DFT results

With MS-PBEl, we obtain for orthorhombic Ag2Te3 in Immm a density of states within about 0.2 eV of the Fermi level of 0.274 states/eV per atom.
With DFT (PBEsol), we obtain for the (11-20) surface of hexagonal SV in P-6m2 (7.8 Å thin film) a density of states within about 0.2 eV of the Fermi level of 0.669 states/eV per atom, a spin polarisation near the Fermi level of 16.15 % and a largest spin moment on one atom of 1.512 μB.
With DFT (PBEsol), we obtain for the (001) surface of tetragonal FOV in P41212 (9.1 Å thin film) a density of states within about 0.2 eV of the Fermi level of 0.493 states/eV per atom, a spin polarisation near the Fermi level of 100 % and a largest spin moment on one atom of 1.605 μB.
Calculations on the (100) surface of tetragonal GeHf4Ni in I422 (9.7 Å thin film) with DFT (r2SCAN) yield a density of states within about 0.2 eV of the Fermi level of 1.051 states/eV per atom.
Calculations on a slab model of the (10-10) surface of As2SSc3 (film thickness ~10 Å, {211}-oriented with respect to the parent cubic axes) with DFT (r2SCAN) yield a density of states within about 0.2 eV of the Fermi level of 0.745 states/eV per atom.
Calculations on orthorhombic Ir5Rh4 in Immm with r²SCAN+SOC yield a density of states within about 0.2 eV of the Fermi level of 0.999 states/eV per atom.
With hybrid DFT (HSE06), we obtain for cubic CoGe2Ir in Fm-3m a density of states within about 0.2 eV of the Fermi level of 0.268 states/eV per atom, a spin polarisation near the Fermi level of 20.90 % and a largest spin moment on one atom of 1.787 μB.
With HISS, we obtain for the (10-10) surface of hexagonal In3RhSn2Sr3 in P-62m (6.7 Å thin film) a density of states within about 0.2 eV of the Fermi level of 0.879 states/eV per atom.
With v2-sregTM, we obtain for the (110) surface of IrPt8 in I4/mmm (11.7 Å film) a density of states within about 0.2 eV of the Fermi level of 1.777 states/eV per atom.
With DFT (PBEsol), we obtain for the (001) surface of tetragonal Hf4N4Ta in I4/m (9.1 Å thin film) a density of states within about 0.2 eV of the Fermi level of 0.325 states/eV per atom.
With MS-PBEl, we obtain for the (110) surface of cubic NbW3 in Fm-3m (9.0 Å thin film) a density of states within about 0.2 eV of the Fermi level of 0.687 states/eV per atom.
With vdW-DF3-opt2, we obtain for the (100) surface of tetragonal Co2Si2Y in I4/mmm (7.7 Å thin film) a density of states within about 0.2 eV of the Fermi level of 0.818 states/eV per atom.
With HSE03, we obtain for the (11-20) surface of HfZr2NbN4 in R3m (6.4 Å film) a density of states within about 0.2 eV of the Fermi level of 0.414 states/eV per atom.
With DFT (PBEsol), we obtain for the (010) surface of orthorhombic Mo2NbTa in Cmm2 (9.2 Å thin film) a density of states within about 0.2 eV of the Fermi level of 0.862 states/eV per atom.
With DFT-LDA, we obtain for orthorhombic MoSi2Ta3 in Fmm2 a density of states within about 0.2 eV of the Fermi level of 0.799 states/eV per atom.
With DFT (PBEsol), we obtain for the (110) surface of cubic CuMg2Ni in Fm-3m (8.7 Å thin film) a density of states within about 0.2 eV of the Fermi level of 0.510 states/eV per atom.